DFT results

monoclinic HgZn2N6F6 (space group C2/m) was studied in r2SCAN (remark: doubtful: it includes the strain energy of another functional's geometry), where its formation energy per atom equals -1.28 eV atom⁻¹.